Calculated properties

| Formula | Case | Theory | Remark | Result |
|---|---|---|---|---|
| α-cristobalite SiO2(101) bearing 4.9 F per nm², subsequently dosed with 0.6 HF per nm² | recoil ejection of OH from the surface, COM kick to OH along the outward normal, E_recoil = 8.219 eV, 1 O-Si bond to slab, group's O at depth 0.61 Å from topmost atom, A_cell = 1.63 nm², T = 0 K, one run | r2SCAN molecular dynamics | - | maximum displacement magnitude among slab atoms when the OH has just cleared the surface 0.34 angstrom |
| rearranged form of amorphous Al2O3 with OH, then modified (added HCl: 5.4 per nm²) | recoil ejection of AlCl3 from the surface, kick along the outward normal to the group AlCl3 as a whole, which has 1 Al-O bond to the surface and whose Al lies 1.57 Å below the highest atom, 1.11 nm² cell at 0 K, one trajectory after a recoil of 5.273 eV | r2SCAN molecular dynamics | may be off, as the trajectory didn't conserve energy well; a learned potential made the glass | maximum displacement magnitude among slab atoms when the AlCl3 has just cleared the surface 1.24 angstrom |
| H/Si(110) at 1 ML on top Si sites, with an excess of 9.6 H per nm² | recoil ejection of SiH3 from the surface, 8.292 eV of recoil energy imparted along the outward normal to the entire SiH3 moiety, attached via 1 Si–Si bond with its Si lying 2.44 Å beneath the topmost atom, 1.25 nm² simulation cell, 0 K, single run | r2SCAN molecular dynamics | - | maximum displacement magnitude among slab atoms when the SiH3 has just cleared the surface 5.09 angstrom |
| MoS2 monolayer with 1.4 added H atoms/nm² | recoil ejection of SH from the surface, recoil: 3.371 eV to whole SH, direction: outward normal, S-Mo bonds to surface: 3, depth of group's S below highest atom: 1.06 Å, cell: 1.40 nm², temperature: 0 K, one trajectory | r2SCAN molecular dynamics | - | maximum displacement magnitude among slab atoms when the SH has just cleared the surface 0.87 angstrom |
| rearranged form of amorphous HfO2 with F, then modified (added HF: 5.0 per nm²) | recoil ejection of HF from the surface, COM kick to HF along the outward normal, E_recoil = 1.587 eV, 1 F-Hf bond to slab, group's F at depth 2.49 Å from topmost atom, A_cell = 1.19 nm², T = 0 K, one run | r2SCAN molecular dynamics | may be off, as the trajectory didn't conserve energy well; a learned potential made the glass | maximum displacement magnitude among slab atoms when the HF has just cleared the surface 0.84 angstrom |